DFT results

DFT-r2SCAN run on AgCo2Cu2Al5 (C2/m) finished: mean distance from the Ag site to its 10 nearest neighbours = 2.659 Å
DFT-r2SCAN run on tetragonal Ag4Ge (No. 125) (remark: doubtful: two programs disagree under PBEsol) finished: mean distance from the Ag site to its 10 nearest neighbours = 2.913 Å